Calculated properties

| formula | case | functional | remark | result |
|---|---|---|---|---|
| P on the Si site at the coincidence interface between B20 CoSi(001) and Ti-terminated TiN(111) | one solute atom per 1.15 nm², matched at 6:15 surface cells, rotated by 0°, TiN strained by 1.5% and -2.4% | GGA-PBEsol | not checked against measurements; an idealized interface, with no sites tried inside the TiN; the interface was relaxed in a higher electronic state | segregation energy from a substitutional site in bulk CoSi (negative if bound) (most stable site) -0.87 eV |
| Sb substituting Si at the coincidence heterointerface of B20-structure CoSi(001) with O-terminated α-quartz SiO₂(0001) | substituting for Si 1.3 Å from the interface plane, one solute atom per 1.54 nm², matched at 8:7 surface cells, rotated by 0°, SiO2 strained by 2.9% and 1.8% | r²SCAN | not checked against measurements; an idealized interface, with no sites tried inside the SiO2; the partner has distorted; the host has moments that may be an artifact; the interface was relaxed in a higher electronic state | segregation energy from a substitutional site in bulk CoSi (negative if bound) -1.69 eV |